Simulation summary

compound & symmetry & system & theory & surface energy [J/m²] \\
\hline
W$_{11}$Al$_4$ & P-1 & (110) face & r2SCAN meta-GGA & 3.09 \\